DFT results

Task: estimate the r²SCAN with semicore states result for an O atom (bonded to 1 In and 2 Ga at 1.83 to 2.19 Å) in amorphous InGaZnO4 of low density (5.53 g/cm³) (defect-free, quenched sample 3) (remark: such values missed their lab check; a learned potential made the glass).
Answer: quadrupole coupling C_Q of ¹⁷O 4.92 MHz